Relaxed structures from a DFT study of the aqueous equilibrium [Hf(H3SiO4)2(OH)2(H2O)2] ⇌ [Hf(H3SiO4)2(OH)3(H2O)]⁻ + H⁺; ligand, in any protonation state: silicate

They can include metastable forms and fragments. Learned potentials proposed many of the starting structures.

A dissolved species (11 H, 1 Hf, 12 O and 2 Si atoms, charge -1, singlet), relaxed in B3LYP-D4 in a continuum of water:
26
pbc="F F F"
Hf 1.095 -0.38 0.686
O 0.14 -1.445 -0.781
Si -1.337 -2.035 -0.993
O -1.407 -3.431 -1.863
O -2.202 -0.87 -1.804
O -2.023 -2.403 0.448
O -0.164 1.275 0.489
Si -0.54 2.339 -0.655
O 0.768 2.583 -1.622
O -0.921 3.846 -0.091
O -1.856 1.853 -1.519
O 2.34 0.707 -0.616
O 2.663 -1.626 1.122
O 1.847 0.861 2.494
O -0.198 -1.329 2.046
H -3.116 -1.072 -2.056
H 3.172 0.347 -0.949
H -0.364 -1.006 2.941
H 1.496 1.938 -1.384
H -1.466 -2.046 1.202
H 2.236 0.383 3.244
H 3.589 -1.45 0.91
H -1.975 0.881 -1.632
H -1.791 3.956 0.318
H 1.229 1.508 2.875
H -1.215 -3.382 -2.811

A dissolved species (9 H, 1 Hf, 11 O and 2 Si atoms, charge -1, singlet), relaxed in B3LYP-D4 in a continuum of water:
23
pbc="F F F"
Hf -0.102 -0.593 -0.217
O -0.305 0.359 -2.047
Si 0.517 1.226 -3.123
O -0.213 2.671 -3.452
O 2.051 1.451 -2.581
O 0.669 0.505 -4.598
O 0.176 -1.243 1.734
Si -0.346 -1.007 3.232
O 0.827 -0.589 4.318
O -1.492 0.176 3.228
O -0.938 -2.434 3.807
O 1.865 0.01 -0.331
O -0.561 -2.439 -0.891
O -1.628 0.548 0.57
H 1.189 0.308 4.26
H -0.746 -2.612 -1.825
H 2.477 -0.114 0.408
H -0.124 0.429 -5.149
H -1.709 0.453 2.297
H -2.11 1.191 0.031
H -0.502 3.204 -2.696
H -1.19 -2.476 4.741
H 2.192 0.975 -1.717

A dissolved species (13 H, 1 Hf, 13 O and 2 Si atoms, charge -1, singlet), relaxed in B3LYP-D4 in a continuum of water:
29
pbc="F F F"
Hf 0.289 1.081 0.269
O -1.157 -0.536 0.02
Si -1.751 -1.491 1.173
O -0.548 -2.451 1.762
O -2.892 -2.566 0.669
O -2.424 -0.554 2.355
O 1.089 0.408 -1.539
Si 1.243 -1.12 -2.024
O 2.084 -1.976 -0.895
O 2.108 -1.344 -3.406
O -0.261 -1.76 -2.28
O 0.562 3.108 -0.141
O -0.734 1.515 2.049
O 2.417 1.813 0.927
O -1.637 1.755 -0.96
O 1.268 -0.55 1.27
H 1.96 -0.346 1.913
H -1.926 0.309 2.402
H -1.014 2.427 2.207
H 3.188 1.258 0.726
H 1.709 -1.058 -4.241
H -0.2 3.6 -0.474
H -2.053 0.875 -1.034
H -0.843 -1.437 -1.551
H -3.77 -2.22 0.452
H 1.919 -1.58 0.003
H 0.291 -1.917 1.698
H -1.49 2.074 -1.865
H 2.574 2.68 0.516

A dissolved species (11 H, 1 Hf, 12 O and 2 Si atoms, charge -1, singlet), relaxed in B3LYP-D4 in a continuum of water:
26
pbc="F F F"
Hf 1.159 -0.334 0.61
O 0.179 -1.387 -0.849
Si -1.292 -2.001 -1.027
O -1.359 -3.394 -1.901
O -2.195 -0.847 -1.811
O -1.935 -2.386 0.428
O -0.161 1.287 0.497
Si -0.586 2.367 -0.614
O 0.69 2.655 -1.614
O -0.974 3.856 -0.008
O -1.917 1.878 -1.453
O 2.35 0.797 -0.691
O 2.797 -1.541 0.933
O 1.936 0.885 2.421
O -0.062 -1.34 1.993
H -3.106 -1.069 -2.058
H 3.199 0.49 -1.035
H -0.215 -1.029 2.895
H 1.441 2.029 -1.409
H -1.354 -2.042 1.171
H 2.372 0.406 3.145
H 2.743 -2.289 1.543
H -2.016 0.908 -1.593
H -1.829 3.942 0.437
H 1.312 1.5 2.84
H -1.179 -3.34 -2.852

A dissolved species (11 H, 1 Hf, 12 O and 2 Si atoms, charge -1, singlet), relaxed in B3LYP-D4 in a continuum of water:
26
pbc="F F F"
Hf 0.205 0.323 -1.189
O -2.313 1.919 0.851
Si -0.789 2.2 1.413
O 0.262 1.748 0.274
O -0.656 3.787 1.84
O -0.527 1.455 2.849
O 0.1 -1.206 2.768
Si 0.325 -2.027 1.342
O -0.357 -1.16 0.187
O 1.92 -2.251 1.019
O -0.363 -3.499 1.626
O -0.075 -1.377 -2.773
O -1.843 0.653 -1.51
O 2.129 -0.488 -0.937
O 0.832 1.527 -2.711
H -0.214 -4.197 0.972
H -0.631 -1.165 -3.541
H -2.132 1.171 -2.274
H 2.895 -0.185 -1.442
H -0.936 4.444 1.187
H 1.38 1.332 -3.481
H 2.208 -1.633 0.284
H -0.31 0.493 2.83
H 0.745 -1.751 -3.134
H 0.455 -1.579 3.588
H -2.309 1.465 -0.037

A dissolved species (9 H, 1 Hf, 11 O and 2 Si atoms, charge -1, singlet), relaxed in B3LYP-D4 in a continuum of water:
23
pbc="F F F"
Hf 1.091 -1.144 -0.203
O 0.76 0.45 -1.492
Si 0.597 2.05 -1.358
O 1.736 2.567 -0.278
O 0.783 2.891 -2.762
O -0.922 2.473 -0.899
O -0.977 -1.379 -0.217
Si -2.188 -0.997 0.766
O -2.474 0.625 0.534
O -1.755 -1.326 2.316
O -3.589 -1.824 0.532
O 0.861 -1.779 1.773
O 2.612 0.078 0.496
O 1.827 -2.656 -1.28
H -4.119 -1.609 -0.25
H -0.776 -1.515 2.345
H 1.56 -1.619 2.422
H 2.986 -0.056 1.378
H 1.68 2.958 -3.12
H 2.757 -2.836 -1.478
H -1.441 1.818 -0.379
H -3.198 1.045 1.022
H 2.188 1.784 0.133

A dissolved species (11 H, 1 Hf, 12 O and 2 Si atoms, charge -1, singlet), relaxed in B3LYP-D4 in a continuum of water:
26
pbc="F F F"
Hf -1.157 1.04 -0.101
O -1.85 -0.723 -0.979
Si -1.182 -2.153 -1.27
O -2.021 -3.153 -2.269
O 0.254 -1.952 -2.055
O -0.988 -2.975 0.155
O 0.781 0.437 -0.785
Si 2.235 0.603 -0.133
O 2.26 -0.453 1.16
O 3.387 0.192 -1.228
O 2.512 2.127 0.407
O -0.432 -0.494 1.615
O -2.744 1.254 1.154
O -1.795 2.185 -1.638
O -0.051 2.521 0.899
H -2.821 -3.573 -1.92
H 0.648 -1.092 -1.772
H -0.824 -2.372 0.905
H 2.937 -0.342 1.844
H 4.319 0.229 -0.969
H 1.633 2.497 0.714
H 0.552 -0.562 1.671
H -0.751 -0.31 2.512
H -2.792 0.96 2.072
H -1.671 3.144 -1.651
H -0.44 2.966 1.663

A dissolved species (11 H, 1 Hf, 12 O and 2 Si atoms, charge -1, singlet), relaxed in B3LYP-D4 in a continuum of water:
26
pbc="F F F"
Hf 0.112 0.313 -1.265
O -0.074 1.536 2.839
Si -0.511 2.219 1.412
O 0.394 1.745 0.166
O -2.092 1.872 1.098
O -0.309 3.844 1.613
O 1.942 -2.246 0.858
Si 0.376 -2.001 1.292
O -0.371 -1.126 0.186
O -0.313 -3.464 1.623
O 0.262 -1.186 2.735
O -0.42 -1.362 -2.807
O -1.947 0.722 -1.359
O 2.002 -0.606 -1.214
O 0.638 1.489 -2.843
H 0.635 -1.592 3.532
H -1.152 -1.178 -3.419
H -2.287 1.286 -2.067
H 2.735 -0.309 -1.77
H -2.218 1.477 0.191
H 1.05 1.278 -3.69
H -0.208 -4.167 0.965
H -0.747 4.265 2.366
H 0.312 -1.687 -3.357
H 2.171 -1.674 0.067
H 0.02 0.554 2.848

A dissolved species with 12 outer waters (35 H, 1 Hf, 24 O and 2 Si atoms, charge -1, singlet), relaxed in B3LYP-D4 in a continuum of water:
62
pbc="F F F"
Hf 1.412 -0.537 0.449
O 1.042 -1.801 -1.111
Si -0.196 -2.729 -1.576
O 0.304 -4.023 -2.446
O -1.215 -1.89 -2.558
O -1.009 -3.224 -0.223
O -0.105 0.73 -0.264
Si -0.346 1.642 -1.572
O 1.103 2.166 -2.151
O -1.214 3.002 -1.247
O -1.164 0.809 -2.732
O 2.681 0.888 -0.474
O 3.139 -1.505 1.146
O 1.45 0.716 2.328
O 0.196 -1.781 1.592
H -2.207 -1.918 -2.409
H 3.622 0.701 -0.598
H -0.158 -1.558 2.462
H 1.855 1.733 -1.645
H -0.623 -2.779 0.595
H 1.916 0.245 3.063
H 4.007 -1.246 0.805
H -1.098 -0.181 -2.698
H -2.155 2.866 -0.969
H 0.609 1.114 2.684
H 1.061 -4.534 -2.054
O -3.844 -1.74 -2.159
H -3.977 -0.782 -2.362
H -3.844 -1.793 -1.173
O -0.84 1.928 3.025
H -0.942 2.277 3.923
H -0.66 2.716 2.439
O -3.442 -2.021 0.556
H -3.099 -1.156 0.875
H -2.634 -2.52 0.305
O 3.061 -0.904 3.8
H 3.18 -1.253 2.877
H 2.61 -1.615 4.281
O -0.177 3.886 1.304
H -0.592 3.672 0.443
H 0.785 3.708 1.154
O 1.978 4.747 -1.76
H 1.224 5.341 -1.63
H 1.576 3.877 -1.997
O 2.486 3.422 0.7
H 2.437 3.98 -0.106
H 2.574 2.504 0.346
O 2.822 -4.181 1.114
H 2.974 -3.195 1.124
H 3.586 -4.561 1.573
O -3.692 2.322 -0.319
H -3.336 1.669 0.34
H -4.228 2.954 0.182
O 2.37 -5.342 -1.301
H 3.176 -5.243 -1.831
H 2.575 -4.9 -0.436
O -2.389 0.488 1.2
H -2.071 0.907 2.027
H -1.57 0.485 0.641
O -3.948 0.974 -2.759
H -4.062 1.459 -1.914
H -2.972 0.983 -2.878

A dissolved species with 12 outer waters (35 H, 1 Hf, 24 O and 2 Si atoms, charge -1, singlet), relaxed in B3LYP-D4 in a continuum of water:
62
pbc="F F F"
Hf 1.437 0.442 0.112
O 0.724 -0.674 -1.449
Si -0.605 -1.551 -1.673
O -0.404 -2.808 -2.714
O -1.792 -0.614 -2.319
O -1.089 -2.16 -0.213
O -0.28 1.662 0.067
Si -0.908 2.766 -0.934
O 0.295 3.473 -1.8
O -1.691 3.993 -0.178
O -2.015 2.049 -1.93
O 2.355 1.964 -1.05
O 3.29 -0.49 0.279
O 1.859 1.576 2.029
O 0.57 -0.975 1.391
H -2.726 -0.962 -2.267
H 2.924 1.66 -1.772
H 0.276 -0.71 2.273
H 1.165 3.01 -1.633
H -0.513 -1.787 0.533
H 2.635 1.171 2.495
H 4.099 -0.122 -0.137
H -1.891 1.08 -2.1
H -2.466 3.753 0.385
H 1.096 1.546 2.673
H 0.348 -3.422 -2.485
O -3.49 -1.38 0.752
H -2.632 -1.762 0.431
H -3.825 -2.012 1.405
O -2.205 0.884 1.834
H -1.514 1.072 1.148
H -2.67 0.073 1.528
O -0.251 1.417 3.702
H -0.128 0.723 4.368
H -1.014 1.119 3.15
O 4.037 0.149 2.807
H 3.83 -0.553 3.442
H 3.839 -0.24 1.913
O 4.4 3.074 0.329
H 3.579 2.734 -0.122
H 4.214 2.982 1.276
O 1.705 -4.305 -2.015
H 2.171 -3.869 -1.254
H 1.466 -5.187 -1.691
O 3.02 -3.159 0.09
H 3.133 -2.168 0.135
H 2.537 -3.385 0.899
O 5.648 0.797 -0.641
H 5.339 1.644 -0.239
H 6.397 0.516 -0.094
O -4.211 -1.722 -1.992
H -3.899 -2.626 -2.227
H -4.178 -1.68 -1.013
O -2.932 -4.06 -2.845
H -2.006 -3.728 -2.845
H -2.93 -4.798 -2.217
O -3.755 3.048 1.385
H -3.258 2.241 1.683
H -4.038 3.51 2.188
O -4.707 2.165 -1.137
H -3.79 2.121 -1.487
H -4.575 2.497 -0.227
